First-principles data

Crystal	Symmetry	Theory	Result
LaTl2Sn	P4/mmm	r2SCAN	interband imaginary permittivity ε″ at 0.5 eV 76; interband imaginary permittivity ε″ at 0.75 eV 65; interband imaginary permittivity ε″ at 1 eV 39; interband imaginary permittivity ε″ at 1.25 eV 32; interband imaginary permittivity ε″ at 1.5 eV 28; interband imaginary permittivity ε″ at 2 eV 17
La3Cu2Ag	P-3m1	r2SCAN	interband imaginary permittivity ε″ at 0.5 eV 34; interband imaginary permittivity ε″ at 0.75 eV 27; interband imaginary permittivity ε″ at 1 eV 21; interband imaginary permittivity ε″ at 1.25 eV 18; interband imaginary permittivity ε″ at 1.5 eV 15; interband imaginary permittivity ε″ at 2 eV 14
NpRh3Zn2	P-3m1	r2SCAN	interband imaginary permittivity ε″ at 3 eV 16; interband imaginary permittivity ε″ at 5 eV 9.1
RuPd7	Fm-3m	r2SCAN	interband imaginary permittivity ε″ at 3 eV 12; interband imaginary permittivity ε″ at 5 eV 4.8